DFT results

1. Nb<sub>2</sub>S<sub>2</sub>SeTe [P3m1], P3m1 order with 31% unlike pairs: optB86b-vdW (remark: doubtful: it includes the strain energy of another functional's geometry) energy measured from that of the P3m1 ordering with an unlike-pair fraction of 23% -13.99 meV per atom